{"formula": "EtSH adsorbed on bare MgO(100)", "case": "coverage 0.71 per nm², intact", "xc": "r2SCAN+rVV10", "shortest S_ads–Mg_surf bond distance [Å]": 2.89, "smallest H-acceptor separation among adsorbate-donated S-H···O hydrogen bonds [Å]": 1.93, "largest Δd(S-H) on adsorption [Å]": 0.030}